[HSE06] an O vacancy with added F near the interface of orthorhombic Hf0.5Zr0.5O2(100) on amorphous SiO2, 0.3 Å into the orthorhombic Hf0.5Zr0.5O2 from interface 2 (remark: one site in one model; shallow levels aren't counted; the defect moves or rebonds away from this site; includes a wider rearrangement of the stack): stable charge across the gap of orthorhombic Hf0.5Zr0.5O2 = 1 e